- orthorhombic (Pca2_1) ZrO$_{2}$(001) ferroelectric capacitor with Mo(110) electrodes at zero bias, 8 cation planes thick, bcc Mo strained to fit the film, abrupt single-domain model, polarization counted from cubic fluorite, with 1 O removed for each outermost cation at its top interface, polarized away from the top interface, at the interface that the polarization points away from: r²SCAN+rVV10 (remark: not checked against measurements) vertical distance between the outermost film cations and the electrode's surface plane 2.61 angstrom, buckling of the first electrode layer 0.12 angstrom, area-normalized Bader charge of the adjacent half-electrode -3.66 e/nm²